DFT results

intermetallic RuRhPtAl$_3$ (Amm2), (010) slab, 8.3 Å thick film | DFT-r2SCAN | work function: 4.86 eV
intermetallic Nb$_6$Mo (C2/m), (100) slab, 15.3 Å thick film | DFT-PBEsol | work function: 3.99 eV
Sr2Bi3 (Pnna), (001) surface, 6.6 Å film | DFT-r2SCAN | work function: 3.58 eV
Ag2Al3 (R-3m), (0001) surface, 10.8 Å film | OFR2 | work function: 4.31 eV